Q: What does DFT-HSE06 give for O vacancy in MgSeO4 (Cmcm) (site 8f at 0 0.24 0.04) (remark: further charges may be stable)?
A: The E(0/+) - E_VBM is 0.78 eV and the E_CBM - E(0/+) is 4.56 eV.

Q: What does DFT-r2SCAN give for the neutral Zr vacancy (VZr) in Zr₃Co (Cmcm, orthorhombic) (site 8f at 0 0.37 0.06, Zr-rich)?
A: The unrelaxed formation energy E_f is 3.13 eV and the ΔM_net is 0.5 μB.

Q: What does DFT-r2SCAN give for As on the Si site neighboring a Si-on-C antisite defect (AsSi–SiC) in 4H-silicon carbide (P6₃mc, hexagonal) (remark: As_Si–Si_C(+1) can rearrange into a lower defect; As_Si–Si_C can rearrange into a lower defect)?
A: The minimum computed energy of the pair at 3.61 Å relative to the pair at its shortest separation (total charge +1) is 0.68 eV.

Task: estimate the DD-RSH-CAM result for S on F's site in AgSbF6 (Ia-3).
Answer: E(0/+) - E_VBM 2.52 eV, E_CBM - E(0/+) 4.81 eV, E(-/0) - E_VBM 4.54 eV and E_CBM - E(-/0) 2.80 eV

Q: What does r²SCAN with HSE06 band edges give for Al on Mg's site in Mg2HgCdS4 (I-42m)?
A: The E(0/+) - E_VBM is 2.55 eV and the E_CBM - E(0/+) is 0.04 eV.

Task: estimate the r²SCAN with HSE06 band edges result for Cr on the Cd site (CrCd) in Cd₂Si₂AsP₃ (C2, monoclinic) (in the growth that favours it most).
Answer: formation energy (EF = Eg/2) 0.82 eV

Q: What does DFT-r2SCAN give for the (112) surface of La5Si3 (I4/mcm) (ending in 2 La over La and, on the other side, ending in La over 2 La)?
A: The surface energy γ̄ (mean of top and bottom surfaces) is 0.91 J m⁻² and the average of the principal surface stresses (mean of both faces, tension positive) is 1.2 N/m.

Task: estimate the r²SCAN with HSE06 band edges result for Al on the Sn site (AlSn) in pirquitasite (silver zinc tin sulfide) (I-4, tetragonal) (in the growth that favours it most).
Answer: defect formation energy ΔHD,q (q = +1, EF = EV) 1.35 eV, defect formation energy ΔHD,q (q = 0, EF = EV) 1.07 eV and defect formation energy ΔHD,q (q = -1, EF = EV) 1.15 eV

Task: estimate the DFT-HSE06 result for Hg vacancy in Cu2HgO4 (I41/a) (remark: further charges may be stable).
Answer: E(+/2+) - E_VBM 0.16 eV, E_CBM - E(+/2+) 1.45 eV, E(0/+) - E_VBM 0.26 eV, E_CBM - E(0/+) 1.35 eV, E(2-/0) - E_VBM 0.77 eV and E_CBM - E(2-/0) 0.83 eV

Task: estimate the DFT-r2SCAN result for a (0001)-oriented ilmenite-type zinc metastannate surface (top layer Zn, then 3 O, from the bulk band edges).
Answer: conduction band minimum below the vacuum level 4.8 eV

Q: What does DFT-r2SCAN give for the (100) surface of In4GeS4 (Pa-3) (ending in S over 2 In)?
A: The height of occupied surface states above the valence-band maximum (VBM) is 0.22 eV and the mean of the two principal surface stresses (tension positive) is -0.1 N/m.

Task: estimate the DFT-r2SCAN result for La on the Zr site neighboring Si on the Zr site (LaZr–SiZr) in baddeleyite (zirconium dioxide) (remark: the host may rearrange around La_Zr–Si_Zr(+1)).
Answer: E(0/+) - E_VBM -0.15 eV

Q: What does DFT-r2SCAN give for a (100)-oriented ScZrAl₂ surface (P4/mmm, tetragonal) (top layer half a layer of Al, then ScZr)?
A: The work function is 4.1 eV.

Q: What does r²SCAN with HSE06 band edges give for O on the N site (ON) in Ga₇BN₈ (Cm, monoclinic) (site 4b at 0.08 0.28 0.53) (remark: further charges may be stable)?
A: The E(-/+) - E_VBM is 3.29 eV and the E_CBM - E(-/+) is 0.10 eV.

Q: What does DFT-r2SCAN give for a (100)-oriented Hf₃SiN surface (Cmcm, orthorhombic) (top layer Hf₃SiN, then Hf₃SiN)?
A: The perpendicular relaxation of the outermost hafnium atoms away from the slab's central plane is -0.09 Å, the perpendicular relaxation of the outermost silicon atoms away from the slab's central plane is 0.15 Å and the perpendicular relaxation of the outermost nitrogen atoms away from the slab's central plane is -0.25 Å.

Task: estimate the DD-RSH-CAM result for Nb vacancy in Sr2DyNbO6 (P21/c) (remark: 4f levels left out).
Answer: E(3-/-) - E_VBM 3.18 eV, E_CBM - E(3-/-) 2.98 eV, E(5-/3-) - E_VBM 3.22 eV and E_CBM - E(5-/3-) 2.94 eV